First-principles data

Compound; Symmetry; Case; Functional; Remark; Principal ¹¹⁵In hyperfine coupling constant of smallest magnitude [MHz]; Principal ¹¹⁵In hyperfine coupling constant of intermediate magnitude [MHz]; Principal ¹¹⁵In hyperfine coupling constant of largest magnitude [MHz]
cubic In2O3; -; Fe_In defect, charge 0, spin 5/2, on the In site with 6 O at a mean 2.19 Å, about C2 symmetry, nucleus: In with 6 O at 2.17 to 2.21 Å, 3.8 Å from the atom with the most spin, mean of 2 alike; HSE; the isotropic part lacks core polarization; 2.33; 2.50; 4.29
ZnGaInO4; P2/m; nearest-neighbor Sn_Ga–V_Zn pair, Ga and Zn ordered in rows, charge 0, spin 1/2, about C1 symmetry, nucleus: In with 6 O at 2.13 to 2.21 Å, 2.2 Å from the atom with the most spin; HSE; "this charge is never the stable one; the isotropic part lacks core polarization"; -132; -133; -136